First-principles data

Compound & System & Theory & Remark & Mean energy of the fourth-lowest majority-spin Nb d level in the conduction band (above the valence band edge) [eV] & Bottom of the fourth-lowest majority-spin Nb d level in the conduction band (above the valence band edge) [eV] & Top of the fourth-lowest majority-spin Nb d level in the conduction band (above the valence band edge) [eV] & Filling of the fourth-lowest majority-spin Nb d level in the conduction band [%] & Share on Nb of the fourth-lowest majority-spin Nb d level in the conduction band [%] \\
\hline
ZnO (P63mc) with Nb on 1.39% of the Zn sites (5.9×10²⁰ cm⁻³) & periodic array of neutral dopants, at the undoped r2SCAN lattice, site symmetry m, no spin-orbit coupling & r2SCAN meta-GGA & not checked against measurements; another form is close in energy, and other methods may prefer it & 4.18 & 3.84 & 4.55 & 0.0 & 47 \\